tetragonal ordered Mg0.5Zn0.5S (I-42d)
functional: DFT-PBEsol
calculated band gap: 2.68 eV